DFT results

transition-state theory on rev-vdW-DF2 on r2SCAN+rVV10 geometries gives one NO molecule in a-SiOCN containing 11 at.% H (Si$_{40}$O$_{40}$N$_{18}$C$_{10}$H$_{14}$ cell) (remark: not checked against measurements; the glass is a bond-switching model; the search can miss sites where the gas takes an electron or reacts; uncertain by an order of magnitude or more; a real film may be far more permeable; in some cells the top is approximate, as no saddle converged, or the gas only turns or shifts at the saddle) a log10 of the permeability coefficient in mol/(m·s·Pa) at infinite dilution and 200 °C, median over 5 simulation cells of -21.5 and a log10 of the permeability coefficient in mol/(m·s·Pa) at infinite dilution and 400 °C, median over 5 simulation cells of -19.6.

transition-state theory on r2SCAN+rVV10 gives one CO2 molecule in SiO$_2$ (amorphous) (remark: not checked against measurements; a learned potential made the glass; uncertain by an order of magnitude or more; a real film may be far more permeable) a log10 of the permeability coefficient in mol/(m·s·Pa) at infinite dilution and 200 °C, median over 5 simulation cells of -22.4, a log10 of the permeability coefficient in mol/(m·s·Pa) at infinite dilution and 400 °C, median over 5 simulation cells of -20.5 and a log10 of the permeability coefficient in mol/(m·s·Pa) at infinite dilution and 900 °C, median over 5 simulation cells of -18.3.

transition-state theory on r2SCAN+rVV10 gives one NH3 molecule in non-crystalline silicon oxycarbide containing 9 atom % C but no H (simulation cell Si$_{42}$C$_{10}$O$_{64}$) (at one cell's bottleneck, in a ring of 9 Si and 9 O atoms, centred 2.39 Å from the nearest atom of the undisturbed glass, closest contact H to O 2.17 Å) (remark: not checked against measurements; the glass is a bond-switching model; may hold only below about 10^-3 Pa; for the intact gas, which may also react with the glass; uncertain by an order of magnitude or more; a real film may be far more permeable) a log10(P in mol/m/s/Pa) for the given cell, dilute-gas regime, 25 °C of -16.5.

transition-state theory on r2SCAN+rVV10 predicts that one He atom in a-SiBCN containing 8 at.% H (Si$_{28}$B$_{24}$N$_{54}$C$_8$H$_{10}$ cell) (at one cell's bottleneck, in a ring of 8 Si, 3 B and 11 N atoms, centred 1.95 Å from the nearest atom of the undisturbed glass, closest contact He to H 1.99 Å) (remark: not checked against measurements; the glass is a bond-switching model; uncertain by an order of magnitude or more; a real film may be far more permeable) has a log10(P in mol/m/s/Pa) for the given cell, dilute-gas regime, 25 °C of -17.7, a log10(P in mol/m/s/Pa) for the given cell, dilute-gas regime, 200 °C of -16.0 and a log10(P in mol/m/s/Pa) for the given cell, dilute-gas regime, 400 °C of -15.1.

transition-state theory on r2SCAN on r2SCAN+rVV10 geometries gives one CO molecule in porous OSG low-k dielectric (SiCOH) with Si:CH3 = 3:2 (represented by Si$_{27}$C$_{18}$O$_{45}$H$_{54}$) (remark: not checked against measurements; the glass is a bond-switching model; uncertain by an order of magnitude or more; a real film may be far more permeable; in some cells what the saddle joins is unconfirmed, or a lower path may be missing, or the top is approximate, as no saddle converged, or the gas only turns or shifts at the saddle) a log10 of the permeability coefficient in mol/(m·s·Pa) at infinite dilution and 25 °C, median over 5 simulation cells of -13.3, a log10 of the permeability coefficient in mol/(m·s·Pa) at infinite dilution and 200 °C, median over 5 simulation cells of -13.2 and a log10 of the permeability coefficient in mol/(m·s·Pa) at infinite dilution and 400 °C, median over 5 simulation cells of -13.1.

transition-state theory on r2SCAN+rVV10 predicts that one NH3 molecule in hydrogenated amorphous silicon nitride (SiN:H) with 20% H (modelled as Si44N62H26) (at one cell's bottleneck, in a ring of 8 Si and 8 N atoms, centred 1.26 Å from the nearest atom of the undisturbed glass, closest contact H to N 1.48 Å) (remark: not checked against measurements; the glass is a bond-switching model; for the intact gas, which may also react with the glass; uncertain by an order of magnitude or more; a real film may be far more permeable) has a log10(P in mol/m/s/Pa) for the given cell, dilute-gas regime, 200 °C of -36.0 and a log10(P in mol/m/s/Pa) for the given cell, dilute-gas regime, 400 °C of -30.2.

transition-state theory on r2SCAN+rVV10 predicts that one N2 molecule in hydrogenated a-SiC containing 42 atom % H (Si$_{40}$C$_{44}$H$_{60}$ supercell) (remark: not checked against measurements; the glass is a bond-switching model; uncertain by an order of magnitude or more; a real film may be far more permeable; in some cells the top is approximate, as no saddle converged) has a log10 of the permeability coefficient in mol/(m·s·Pa) at infinite dilution and 25 °C, median over 5 simulation cells of -49.6, a log10 of the permeability coefficient in mol/(m·s·Pa) at infinite dilution and 200 °C, median over 5 simulation cells of -37.0 and a log10 of the permeability coefficient in mol/(m·s·Pa) at infinite dilution and 400 °C, median over 5 simulation cells of -30.5.

transition-state theory on r2SCAN+rVV10 gives one NH3 molecule in phosphosilicate glass (PSG) with P:Si = 1:8 (Si$_{32}$P$_4$O$_{74}$ model) (at one cell's bottleneck, in a ring of 8 Si and 8 O atoms, centred 1.89 Å from the nearest atom of the undisturbed glass, closest contact H to O 1.95 Å) (remark: not checked against measurements; the glass is a bond-switching model; a lower path may be missing; uncertain by an order of magnitude or more; a real film may be far more permeable) a log10(P in mol/m/s/Pa) for the given cell, dilute-gas regime, 200 °C of -22.4, a log10(P in mol/m/s/Pa) for the given cell, dilute-gas regime, 400 °C of -20.3 and a log10(P in mol/m/s/Pa) for the given cell, dilute-gas regime, 900 °C of -18.2.

transition-state theory on r2SCAN+rVV10 gives one Kr atom in fluorinated silicate glass (SiOF) containing 7 at.% F (Si$_{36}$F$_8$O$_{68}$ cell) (at one cell's bottleneck, in a ring of 11 Si and 11 O atoms, centred 1.65 Å from the nearest atom of the undisturbed glass, closest contact Kr to F 2.71 Å) (remark: not checked against measurements; the glass is a bond-switching model; may hold only below about 10^5 Pa; uncertain by an order of magnitude or more; a real film may be far more permeable) a log10(P in mol/m/s/Pa) for the given cell, dilute-gas regime, 25 °C of -37.3.

transition-state theory on r2SCAN+rVV10 gives one Ar atom in a-C:H network whose H atomic fraction is 36% (represented by C$_{96}$H$_{54}$) (at one cell's bottleneck, in a ring of 24 C atoms, centred 1.72 Å from the nearest atom of the undisturbed glass, closest contact Ar to H 2.09 Å) (remark: not checked against measurements; the glass is a bond-switching model; uncertain by an order of magnitude or more; a real film may be far more permeable) a log10(P in mol/m/s/Pa) for the given cell, dilute-gas regime, 25 °C of -41.2, a log10(P in mol/m/s/Pa) for the given cell, dilute-gas regime, 200 °C of -31.1 and a log10(P in mol/m/s/Pa) for the given cell, dilute-gas regime, 400 °C of -26.0.

transition-state theory on r2SCAN+rVV10 gives one H2O molecule in organosilicate glass (SiCOH) with 25% of its bridges as Si-CH$_2$-Si (Si$_{32}$C$_{16}$O$_{48}$H$_{32}$ model) (at one cell's bottleneck, in a ring of 7 Si and 7 O atoms, centred 2.32 Å from the nearest atom of the undisturbed glass, closest contact H to O 1.78 Å) (remark: not checked against measurements; the glass is a bond-switching model; may hold only below about 10^4 Pa; uncertain by an order of magnitude or more; a real film may be far more permeable) a log10(P in mol/m/s/Pa) for the given cell, dilute-gas regime, 25 °C of -14.8.

transition-state theory on PBE0-D3(BJ) on r2SCAN+rVV10 geometries gives one triplet O2 molecule in amorphous SiCN:H with a hydrogen content of 39 at.% (simulation cell Si$_{36}$N$_{22}$C$_{28}$H$_{54}$) (remark: not checked against measurements; the glass is a bond-switching model; the search can miss sites where the gas takes an electron or reacts; uncertain by an order of magnitude or more; a real film may be far more permeable) a log10 of the permeability coefficient in mol/(m·s·Pa) at infinite dilution and 25 °C, median over 5 simulation cells of -21.1, a log10 of the permeability coefficient in mol/(m·s·Pa) at infinite dilution and 200 °C, median over 5 simulation cells of -18.8 and a log10 of the permeability coefficient in mol/(m·s·Pa) at infinite dilution and 400 °C, median over 5 simulation cells of -17.6.